cubic (NH₄)₈Ti(TeBr₆)₃Br₆ (#221) | HSE06+D3 | magnetic moment per atom 0.00 μ_B/atom